Calculations on rhombohedral GaZn$_6$PdBa$_2$ (#166) with DFT-r2SCAN yield an unscreened Drude plasma frequency ħω_p of 2.93 eV, a lowest-energy plasmon of 10.50 eV, a negative of the ratio of the real to the imaginary part of the permittivity at 633 nm of 0.36, an α$_s$ (opaque sample) of 38 %, a visible light transmittance of a 10 nm film of 24 % and a hyperbolic bandwidth of 0.00 eV.
With DFT-r2SCAN, we obtain for tetragonal Al$_7$PdLa$_2$ (#109) an unscreened Drude plasma frequency ħω_p of 3.00 eV, a smallest eigenvalue of the unscreened plasma frequency tensor of 2.39 eV, a lowest-energy plasmon of 13.45 eV, a negative of the ratio of the real to the imaginary part of the permittivity at 633 nm of 0.10, an α$_s$ (opaque sample) of 38 % and a visible light transmittance of a 10 nm film of 19 %.
With DFT-r2SCAN, we obtain for orthorhombic Ga$_7$Ni$_2$Y$_3$ (#65) an unscreened Drude plasma frequency ħω_p of 4.24 eV, a smallest eigenvalue of the unscreened plasma frequency tensor of 2.55 eV, a lowest-energy plasmon of 14.11 eV, a negative of the ratio of the real to the imaginary part of the permittivity at 633 nm of 0.48, an α$_s$ (opaque sample) of 40 % and a visible light transmittance of a 10 nm film of 31 %.
With DFT-r2SCAN, we obtain for HfZrSbAs (P-3m1) an unscreened Drude plasma frequency ħω_p of 2.50 eV, a smallest eigenvalue of the unscreened plasma frequency tensor of 2.10 eV, a lowest-energy plasmon of 18.19 eV, an α$_s$ (opaque sample) of 48 %, a visible light transmittance of a 10 nm film of 27 % and a hyperbolic bandwidth of 0.00 eV.
Calculations on tetragonal Cd$_4$Pt$_2$Sr (#136) with DFT-r2SCAN yield an unscreened Drude plasma frequency ħω_p of 5.43 eV, a smallest eigenvalue of the unscreened plasma frequency tensor of 5.02 eV, a lowest-energy plasmon of 8.00 eV, a negative of the ratio of the real to the imaginary part of the permittivity at 633 nm of 0.64, an α$_s$ (opaque sample) of 36 % and a visible light transmittance of a 10 nm film of 35 %.
With DFT-r2SCAN, we obtain for tetragonal Sn$_2$Ga$_2$In (#127) an unscreened Drude plasma frequency ħω_p of 7.78 eV, a smallest eigenvalue of the unscreened plasma frequency tensor of 6.79 eV, a lowest-energy plasmon of 12.78 eV, a negative of the ratio of the real to the imaginary part of the permittivity at 633 nm of 1.6, an α$_s$ (opaque sample) of 14 % and a visible light transmittance of a 10 nm film of 10 %.
With DFT-r2SCAN, we obtain for tetragonal CuIr$_5$Mg$_2$B$_2$ (#127) an unscreened Drude plasma frequency ħω_p of 4.97 eV, a negative of the ratio of the real to the imaginary part of the permittivity at 633 nm of 0.20, an α$_s$ (opaque sample) of 41 %, a visible light transmittance of a 10 nm film of 32 % and an avg. Im ε$_{inter}$ for λ from 800 to 2500 nm of 28.
Calculations on TaBe3 (R-3m) with DFT-r2SCAN yield an unscreened Drude plasma frequency ħω_p of 3.58 eV, a smallest eigenvalue of the unscreened plasma frequency tensor of 3.26 eV, a lowest-energy plasmon of 20.96 eV, a negative of the ratio of the real to the imaginary part of the permittivity at 633 nm of 0.01, an α$_s$ (opaque sample) of 44 % and a visible light transmittance of a 10 nm film of 25 %.
With DFT-r2SCAN, we obtain for Zr2RuGa8 (P4/mmm) an unscreened Drude plasma frequency ħω_p of 5.34 eV, a smallest eigenvalue of the unscreened plasma frequency tensor of 4.62 eV, a lowest-energy plasmon of 15.26 eV, a negative of the ratio of the real to the imaginary part of the permittivity at 633 nm of 0.02, an α$_s$ (opaque sample) of 39 % and a visible light transmittance of a 10 nm film of 24 %.
With DFT-r2SCAN, we obtain for hexagonal La$_2$SrSi$_6$ (#191) an unscreened Drude plasma frequency ħω_p of 5.35 eV, a smallest eigenvalue of the unscreened plasma frequency tensor of 3.48 eV, a lowest-energy plasmon of 13.91 eV, a negative of the ratio of the real to the imaginary part of the permittivity at 633 nm of 0.99, an α$_s$ (opaque sample) of 35 % and a visible light transmittance of a 10 nm film of 40 %.
Calculations on CrNiB (C2/m) with DFT-r2SCAN yield an unscreened Drude plasma frequency ħω_p of 2.31 eV, a smallest eigenvalue of the unscreened plasma frequency tensor of 1.49 eV, a lowest-energy plasmon of 22.84 eV, a negative of the ratio of the real to the imaginary part of the permittivity at 633 nm of 0.08, an α$_s$ (opaque sample) of 40 % and a visible light transmittance of a 10 nm film of 18 %.
Calculations on monoclinic Ga$_2$IrLa$_8$ (#12) with DFT-r2SCAN yield an unscreened Drude plasma frequency ħω_p of 2.21 eV, a smallest eigenvalue of the unscreened plasma frequency tensor of 2.06 eV, a lowest-energy plasmon of 11.42 eV, a negative of the ratio of the real to the imaginary part of the permittivity at 633 nm of 0.25, an α$_s$ (opaque sample) of 37 % and a visible light transmittance of a 10 nm film of 19 %.